Simulation summary

At the r2SCAN+rVV10//rev-vdW-DF2 level, CH3CH2NHCH3* → CH3CHNHCH3* + H* on Rh(111) (remark: the same calculation in rev-vdW-DF2 missed its lab check; the slab's lower magnetic state isn't used) shows an energy barrier for the surface reaction from the adsorbed initial state of 0.63 eV and a transition-state energy relative to the gas-phase reactant of -1.03 eV.
According to rev-vdW-DF2//r2SCAN+rVV10, the reaction BH3(g) → BH2* + H* (dissociative adsorption) at the two atoms of one dimer (bare Ge and bare Ge) on clean Ge(001)-2×1 at an in-plane strain of +1.5% (slab model with a 2.64 nm² lateral cell) (remark: not checked against measurements) has an adsorption energy of the reactant before it reacts (negative values mean binding) of -1.20 eV.
According to r2SCAN+rVV10, a shorted SrRuO3(001)/BaTiO3(001)/SrRuO3(001) MFM stack (tetragonal P4mm ferroelectric, SrO electrode termination) (9 cation planes thick, ending in TiO2, cubic perovskite SrRuO3 strained to fit the film, abrupt single-domain model, polarity named as it started, at the interface that the polarization points away from) (remark: not checked against measurements; the film lost most of its polarization as it relaxed) has a distance between the film's outermost cation plane and the first electrode plane of 1.91 Å, a vertical buckling in the electrode's terminating layer at the interface of 0.00 Å, an area-normalized Bader charge of the adjacent half-electrode of 1.30 e/nm², an avg. Bader charge, outermost film O of -1.31 e and a z(outermost O) − z(outermost cations) in the film (z pointing outward) of 0.03 Å.
According to HSE06, phosphorus at an interstitial site in α-Si3N4 [P31c] (remark: a lower state may be missing; this method missed its lab check on levels) has a no-phonon line energy for hole trapping by the defect in charge state -1 of 3.36 eV, an E_rel (h⁺ capture at q = -1) of 1.22 eV, a mean energy of the phonons coupled to hole capture by a centre of charge -1 of 66 meV, a lower-bound Huang-Rhys factor for capture of a hole by the defect with charge -1 of 18.5, a ΔEb (classical, nonradiative hole capture, q = -1) of 0.94 eV and an emission peak energy for radiative hole capture in charge state -1 of 2.14 eV.
At the HSE06 level, a Si atom (bonded to 3 O at 1.61 to 1.64 Å and 1 C at 1.90 Å; 2.4 Å from the defect's centre; 1.2 Å into the amorphous SiO2 from the interface at the C face (000-1) of 4H-SiC) at interstitial C (charge -1; spin moment 1 μB; 1.8 Å into the amorphous SiO2 from the interface at the C face (000-1) of 4H-SiC) in a stack of 4H-SiC/SiO2 heterostructure formed on the polar faces (remark: one small model of the interface) shows a ground-state intrinsic atomic orbital charge q_IAO of Si of 1.65 e.
At the r2SCAN level, interstitial He in RuAl [Pm-3m] (under 1 bar of He, if no compound forms) (remark: not checked against measurements) shows a common logarithm of the equilibrium He-to-host atom ratio in solid solution at 100 °C of -69.4, a common logarithm of the equilibrium He-to-host atom ratio in solid solution at 400 °C of -41.2 and a common logarithm of the equilibrium He-to-host atom ratio in solid solution at 800 °C of -28.0.
According to optB88-vdW//r2SCAN+rVV10, the reaction [C5H7O2]* + Ru(tmm)(CO)3 → [C5H7O2]Ru(tmm)(CO)2* + CO (Ru(tmm)(CO)3 = tricarbonyl(trimethylenemethane)ruthenium) at a full inhibitor layer of acetylacetone (enol) (bound by Hacac + OH* → C5H7O2* + H2O; 3.3 per nm²), less one molecule per cell, on OH-terminated amorphous HfO2 (6.7 OH nm⁻²) (1.19 nm² of surface per supercell) (remark: not checked against measurements; one patch of a glass that a learned potential made) has an energy change of reaction from isolated reactants to adsorbed products of 0.63 eV and a ΔEr for non-interacting reactants going to non-interacting products of 0.83 eV.
At the transition-state theory on rev-vdW-DF2//r2SCAN+rVV10 level, HfCl4 adsorbed on amorphous Al2O3 with 7.2 OH per nm² (1.11 nm² cell, gas at 10 Pa) (remark: not checked against measurements; includes a surface proton's move; one patch of a glass that a learned potential made; the slab has a lower form) shows a base-10 logarithm of the equilibrium fractional coverage of the intact adsorbate at 250 °C, without reactions of 0.0.
At the HSE06 on r2SCAN geometries level, an In atom (bonded to 5 O at 2.09 to 2.18 Å) (the higher in coupling of 2 such) in amorphous indium gallium zinc oxide with an atomic ratio of In:Ga:Zn = 2:1:3 (sample 2, generated by quenching, no defect introduced) (remark: such values missed their lab check, which had only other elements; a learned potential made the glass) shows a ¹¹⁵In quadrupolar coupling constant C_Q of 223 MHz.
According to scalar-relativistic r2SCAN, an isolated neutral P–Hf atom pair (unrestricted formalism, lowest electronic state obtained) has a ⟨S²⟩(R = 1.2 Å) of 3.76, a ⟨S²⟩(R = 1.3 Å) of 1.25, a ⟨S²⟩(R = 1.4 Å) of 1.41, a ⟨S²⟩(R = 1.5 Å) of 1.25, a ⟨S²⟩(R = 1.6 Å) of 0.76 and a ⟨S²⟩(R = 1.8 Å) of 0.76.
At the r2SCAN-D4//PBE0-D3(BJ) level, the gas-phase reaction SiBrI3 → SiI3 + Br (remark: not checked against measurements) shows a ΔH_rxn at 298 K of 331.6 kJ mol⁻¹.
According to LC-ωPBE-D3(BJ)/SMD//B3LYP-D4, aqueous-phase Si–F bond cleavage by H2O in a SiH2(SiH3)–F cluster representing silicon after halogen etching (pure water, 3 explicit water molecules added, via the associative pathway) (remark: this method missed its lab check; in ωB97M-V/SMD it lies below a neighboring minimum, so is no barrier from that side) has a Gibbs free energy of TS2 (2 H transfers) relative to the separated reactants at 25 °C of 57.0 kJ mol⁻¹ and a Gibbs free energy of the third transition state (Si–F cleavage with 2 H transfers) relative to the separated reactants at 25 °C of 59.5 kJ mol⁻¹.